- In4Se3S in P3m1, Cd substituting for In (site 1 of 4), 1 in 16: PBE+D3(BJ) substitution energy 0.80 eV
- spinel Rh2MgO4, Zn dopant on a Mg site, 1 in 4: PBEsol substitution energy 2.38 eV
- rhombohedral sodium niobate in R3c, No. 161, Hf dopant on a Nb site, 1 in 6: PBEsol (remark: doubtful: it includes the strain energy of another functional's geometry) substitution energy -0.32 eV
- ordered WS1.5Se0.5 in P3m1, No. 156, As dopant on a Se site, 1 in 4: r²SCAN (remark: doubtful: it includes the strain energy of another functional's geometry) substitution energy 1.67 eV
- trigonal Se in P3121, Sb substituting for Se, 1 in 27: r2SCAN+rVV10 (remark: doubtful: it includes the strain energy of another functional's geometry) substitution energy 0.21 eV
- R8 Si in R-3, As substituting for Si (site 2 of 2), 1 in 32: PBEsol (remark: doubtful) substitution energy 0.46 eV
- ordered In0.5Ga0.5Se, Zn dopant on an In site in a sheet, 1 in 8: PBEsol+D3 (remark: doubtful: it includes the strain energy of another functional's geometry) substitution energy 1.03 eV
- PtSTe in P-3m1, No. 164, Cl dopant on a Te site, 1 in 8: rev-vdW-DF2 substitution energy -0.35 eV
- AuSbTe2 in R3m, No. 160, Pb dopant on an Au site, 1 in 7: PBE+D3(BJ) (remark: doubtful) substitution energy 0.05 eV
- ordered In0.6Al0.4P0.8As0.2 in Cm, No. 8, Hg dopant on an In site (site 2 of 3), 1 in 9: PET-OMat-S (machine-learned potential) substitution energy 1.15 eV
- ordered Ge0.5Si0.5O2 in I-4, No. 82, Al dopant on a Si site, 1 in 5: PET-OMat-S (machine-learned potential) substitution energy 1.96 eV
- Sn2RbAsBr2 in P-6m2, No. 187, S dopant on a Br site, 1 in 8: PBEsol (remark: doubtful) substitution energy 0.94 eV
- antiperovskite PbCa3O in Pm-3m, No. 221, Cl dopant on an O site, 1 in 7: PBEsol substitution energy 3.76 eV
- Ge2Si3 in C2/m, B substituting for Si (next to 4 Ge), 1 in 18: PBE (remark: doubtful: it includes the strain energy of another functional's geometry) substitution energy 0.81 eV
- ordered Sn0.5Ge0.5 in P3m1, No. 156, Pb dopant on a Sn site, 1 in 18: LAK (remark: doubtful: it includes the strain energy of another functional's geometry) substitution energy 0.42 eV
- SnGeS3Se in C2/m, As substituting for S (next to 1 Ge and 2 Sn), 1 in 12: LDA substitution energy 1.58 eV